Simulation summary

formula & space group & system & theory & atomic volume [Å³/atom] \\
\hline
HfZrAl & Amm2 & 1 + 1 superlattice & PET-MAD-S 1.6 (machine-learned potential) & 20 \\